DFT results

Q: What does hybrid DFT (HSE06) give for monoclinic MgAl$_{6}$GeP$_{8}$ (space group Pm, monoclinic)?
A: The calculated E$_{gap}$ with SO coupling is 2.15 eV.

Q: What does hybrid DFT (HSE06) give for triclinic Li$_{8}$Sr$_{8}$Mg$_{2}$Ga$_{8}$Al$_{13}$SiN$_{31}$ (space group P1, triclinic)?
A: The calculated E$_{gap}$ with SO coupling is 3.25 eV.

Q: What does hybrid DFT (HSE06) give for monoclinic Ag$_{5}$Au$_{2}$In$_{5}$(SO$_{4}$)$_{12}$ (space group P2/m, monoclinic)?
A: The calculated E$_{gap}$ with SO coupling is 1.90 eV, the density is 4.06 g/cm³ and the ΔE vs. competing phases is 25 meV per atom.

Task: estimate the HSE06 (with r²SCAN's spin-orbit coupling added) result for Bi2 Li2 Rb1 Sb1 Se3 Te3 (space group C2/m, #12) (gap: HSE06, wavelength: 500, thickness: 500).
Answer: calculated E$_{gap}$ with SO coupling 0.97 eV and calculated difference between the minimum direct and fundamental band gaps including spin–orbit coupling 0.18 eV

Task: estimate the r²SCANh result for tetragonal Cu$_{16}$ZnGa$_{6}$ZrB$_{8}$S$_{32}$ (space group I$\bar{4}$, tetragonal).
Answer: calculated E$_{gap}$ with SO coupling 1.62 eV, density 4.27 g/cm³ and ΔE vs. competing phases 25 meV per atom

Task: estimate the r²SCANh result for rhombohedral Ca$_{33}$Mn$_{4}$GeO$_{38}$ (space group R3, rhombohedral).
Answer: calculated E$_{gap}$ with SO coupling 3.43 eV, density 3.61 g/cm³ and ΔE vs. competing phases 42 meV per atom

Q: What does HSEsol give for triclinic Mg$_{11}$InSe$_{8}$S$_{4}$ (space group P1, triclinic)?
A: The calculated E$_{gap}$ with SO coupling is 1.24 eV.

Q: What does r²SCANh give for triclinic Sr$_{32}$Ge$_{8}$N$_{31}$H (space group P1, triclinic)?
A: The calculated E$_{gap}$ with SO coupling is 1.46 eV, the density is 4.85 g/cm³ and the ΔE vs. competing phases is 43 meV per atom.

Q: What does hybrid DFT (HSE06) give for trigonal ordered In$_{0.875}$Al$_{0.125}$As (space group P3m1, trigonal)?
A: The calculated E$_{gap}$ with SO coupling is 0.61 eV.

Task: estimate the r²SCANh result for cubic ordered LaGa$_{0.125}$Al$_{0.875}$O$_{3}$ (space group Pm$\bar{3}$m, cubic).
Answer: calculated E$_{gap}$ with SO coupling 4.76 eV, density 6.69 g/cm³ and ΔE vs. competing phases 8 meV per atom

Task: estimate the hybrid DFT (HSE06) result for cubic VIn$_{15}$P$_{16}$ (space group I$\bar{4}$3m, cubic).
Answer: calculated E$_{gap}$ with SO coupling 1.75 eV

Q: What does hybrid DFT (HSE06) give for rhombohedral SrCa$_{6}$Zn$_{8}$Os(CO$_{3}$)$_{16}$ (space group R$\bar{3}$, rhombohedral)?
A: The calculated E$_{gap}$ with SO coupling is 2.68 eV.

Task: estimate the hybrid DFT (HSE06) result for monoclinic Cs$_{6}$Ag$_{3}$Ta$_{2}$SbTe$_{12}$ (space group C2/c, monoclinic).
Answer: calculated E$_{gap}$ with SO coupling 1.37 eV

Q: What does r²SCAN+U give for triclinic Ni$_{8}$HfNb$_{15}$O$_{48}$ (space group P1, triclinic)?
A: The calculated E$_{gap}$ with SO coupling is 0.49 eV.

Task: estimate the hybrid DFT (HSE06) result for monoclinic BiCuMg$_{2}$W$_{4}$O$_{16}$ (space group P2/c, monoclinic).
Answer: calculated E$_{gap}$ with SO coupling 2.12 eV, density 7.51 g/cm³ and ΔE vs. competing phases 19 meV per atom

Task: estimate the r²SCANh result for triclinic La$_{8}$RhTi$_{7}$Nb$_{7}$MoO$_{48}$ (space group P1, triclinic).
Answer: calculated E$_{gap}$ with SO coupling 1.93 eV, density 5.63 g/cm³ and ΔE vs. competing phases 19 meV per atom